Computed values

When vacancy-mediated migration of tungsten in Al3Sc in No. 221 (substitutional on the Al site, paired with an Al vacancy, chemical potentials limited by the elemental phases or spontaneous vacancy formation, competing compounds neglected) is calculated with DFT (r2SCAN) (remark: this method missed its lab check; diffusion in real samples may be far faster), the activation energy of diffusion with equilibrium vacancies, Al-rich is 3.71 eV and the activation energy of diffusion with equilibrium vacancies, Sc-rich is 3.05 eV.

We ran RPBE on r2SCAN geometries on vacancy-mediated migration of cobalt in NiAl in No. 221 (substitutional on the Ni site, paired with a Ni vacancy, chemical potentials limited by the elemental phases or spontaneous vacancy formation, competing compounds neglected) (remark: the same calculation in r2SCAN missed its lab check; an upper bound; diffusion in real samples may be far faster) and found that its activation energy of diffusion with equilibrium vacancies, Ni-rich is 3.86 eV and its activation energy of diffusion with equilibrium vacancies, Al-rich is 2.82 eV.

We ran DFT (r2SCAN) on vacancy-mediated migration of aluminum in RuTi in No. 221 (substitutional on the Ti site, paired with a Ti vacancy, chemical potentials limited by the elemental phases or spontaneous vacancy formation, competing compounds neglected) (remark: this method missed its lab check; an upper bound; diffusion in real samples may be far faster) and found that its activation energy of diffusion with equilibrium vacancies, Ru-rich is 5.03 eV and its activation energy of diffusion with equilibrium vacancies, Ti-rich is 6.72 eV.